Q: What does PET-OMat-S (machine-learned potential) give for PbSiGe₂ [P4̄m2, #115] (+2.4% uniaxial deformation along [100])?
A: The strain-induced change in total energy is 2.882 meV atom⁻¹ and the uniaxial tensile stress (negative in compression) is 1.477 GPa.

Task: estimate the HSE06@PBE result for KPb₂Br₅ [I4/mcm, #140].
Answer: calculated energy band gap 3.8 eV
When KPb2Br5 (monoclinic, P21/c) is measured, the band gap is 4.12 eV.

Q: What does HSE06@PBE give for spinel Zr₃N₄?
A: The calculated lowest direct bandgap is 1.983 eV.
Measurements on Zr3N4 (cubic Th3P4 type, I-43d) find a band gap of 1.6 eV (direct; spectroscopy combined with theory, soft X-ray spectroscopy).

Q: What does PET-MAD-S 1.6 (machine-learned potential) give for LaTe [P6₃mc, #186]?
A: The compression modulus is 38 GPa.
Measurements on LaTe (Fm-3m) find a bulk modulus of 60.6 GPa.

Q: What does DFT (PBEsol) give for Fe3Co2Mn [P-3m1] (+1.5% biaxial strain in the (0001) plane)?
A: The average volume per atom is 11 Å3/atom.

Task: estimate the DFT (PBE) result for Al₄P₂AsSb [Cm, #8].
Answer: harmonic mean of the directional hole effective masses 0.271 m₀, VRH shear modulus G 39.49 GPa, polycrystalline Young's modulus (Hill) 99.32 GPa, νH 0.257 and HV (empirical estimate) 5.964 GPa

Q: What does HSEsol give for a sheet of ordered Sn₀.₅Ge₀.₅S?
A: The calculated energy band gap is 2.0 eV.

Task: estimate the DFT (PBE) result for B6NP3Sb2 [P3m1].
Answer: calculated energy band gap 0.0 eV